Calculated properties

hexagonal tungsten phosphide WP (P6̄m2), (112̄0) surface, 8.0-Å-thick slab
functional: LDA
density of states within about 0.2 eV of the Fermi level: 0.764 states/eV per atom

niobium tungsten sulfide NbWS₄, substitutional vanadium on the niobium site in a sheet, substitution level 1/6
functional: GGA-PBEsol
substitution energy: 0.55 eV